Calculated properties

crystal & theory & remark & result \\
\hline
gas-phase oxidative addition NbHCp2 + Si2H6 → NbH(SiH3)2Cp2 & r²SCAN-D4 on a saddle from the learned potential OrbMol-v2 & not checked against measurements; DFT didn't confirm this saddle & transition-state electronic energy relative to the separated reactants, triplet path 77.4 kJ/mol \\
vapor-phase conversion of Ta(CH3)2Br3 and Al(CH3)3 into Ta(CH3)3Br2 and Al(CH3)2Br by exchange of ligands & PW6B95-D3(BJ) on a saddle from the learned potential OrbMol-v2 & not checked against measurements; DFT didn't confirm this saddle & E_el(TS) − E_el(separated reactants) for singlet step 2 of 2 -50.8 kJ/mol \\
vapor-phase conversion of RuHF4 and BH3 into RuH2F3 and BH2F by exchange of ligands & PBE0-D3(BJ) on a saddle from the learned potential OrbMol-v2 & not checked against measurements; DFT didn't confirm this saddle & transition-state electronic energy relative to the separated reactants (doublet path, step 2 of 2) -44.6 kJ/mol \\
gas-phase insertion Ru(CH3)Cp(CO)2 + SiCl2 → Ru(SiCl2CH3)Cp(CO)2 & ωB97M-V on a saddle from the learned potential OrbMol-v2 & not checked against measurements; DFT didn't confirm this saddle & electronic energy of the singlet transition state relative to the separated reactants 77.8 kJ/mol \\
protolytic ligand substitution of NbI5(g) with HN(CH3)2(g) that produces Nb(N(CH3)2)I4(g) and releases HI(g) & ωB97M-V on a saddle from the learned potential OrbMol-v2 & not checked against measurements; DFT didn't confirm this saddle & E_el(TS) − E_el(separated reactants) for singlet step 1 of 2 8.4 kJ/mol \\
bimolecular gas-phase O-transfer step from MoBr4 + N2O to MoOBr4 + N2 & ωB97M-V on a saddle from the learned potential OrbMol-v2 & not checked against measurements; DFT didn't confirm this saddle; a far lower saddle may exist & transition-state electronic energy relative to the separated reactants, triplet path 148.0 kJ/mol \\
gas-phase oxidative addition WCp2 + HF → WHCp2F & ωB97M-V on a saddle from the learned potential OrbMol-v2 & not checked against measurements; DFT didn't confirm this saddle; strong spin-orbit coupling is left out & electronic energy of the singlet transition state relative to the separated reactants 35.2 kJ/mol \\
CoCl2 + SiCl2 → Co(SiCl3)Cl (insertion, gas phase) & ωB97M-V on a saddle from the learned potential OrbMol-v2 & not checked against measurements; DFT didn't confirm this saddle & transition-state electronic energy relative to the separated reactants (quartet path) -80.5 kJ/mol \\
vapor-phase conversion of VCl4 and AlI3 into VCl3I and AlClI2 by exchange of ligands & PW6B95-D3(BJ) on a saddle from the learned potential OrbMol-v2 & not checked against measurements; DFT didn't confirm this saddle & TS electronic energy relative to isolated reactants (doublet surface) -55.6 kJ/mol \\
the gas-phase oxygen transfer IrH(CO)3 + N2O → IrH(O)(CO)3 + N2 & PW6B95-D3(BJ) on a saddle from the learned potential OrbMol-v2 & not checked against measurements; DFT didn't confirm this saddle & electronic energy of the singlet transition state relative to the separated reactants 199.0 kJ/mol \\
gas-phase oxidative addition WCp2 + N2H4 → W(NH2)2Cp2 & PW6B95-D3(BJ) on a saddle from the learned potential OrbMol-v2 & not checked against measurements; DFT didn't confirm this saddle; strong spin-orbit coupling is left out & electronic energy of the singlet transition state relative to the separated reactants 147.5 kJ/mol; transition-state electronic energy relative to the separated reactants, triplet path 170.5 kJ/mol \\
the gas-phase insertion Ta(CH3)3Cl2 + SiF2 → Ta(SiF2CH3)(CH3)2Cl2 & ωB97M-V on a saddle from the learned potential OrbMol-v2 & not checked against measurements; DFT didn't confirm this saddle & electronic energy of the singlet transition state relative to the separated reactants -12.6 kJ/mol \\
the gas-phase oxidative addition TaHCp2 + CH4 → TaH2(CH3)Cp2 & r²SCAN-D4 on a saddle from the learned potential OrbMol-v2 & not checked against measurements; DFT didn't confirm this saddle; strong spin-orbit coupling is left out & transition-state electronic energy relative to the separated reactants, triplet path 304.3 kJ/mol \\
vapor-phase conversion of Ir(CH2CHCH2)(CO)3 into IrH(CH2CHCH2)(SiH3)(CO)3 via SiH4 oxidative addition & r²SCAN-D4 on a saddle from the learned potential OrbMol-v2 & not checked against measurements; DFT didn't confirm this saddle & electronic energy of the singlet transition state relative to the separated reactants 40.7 kJ/mol \\
protonolysis reaction WH2Cl4(g) + H2(g) → WH3Cl3(g) + HCl(g) & r²SCAN-D4 on a saddle from the learned potential OrbMol-v2 & not checked against measurements; DFT didn't confirm this saddle & electronic energy of the singlet transition state relative to the separated reactants 59.1 kJ/mol \\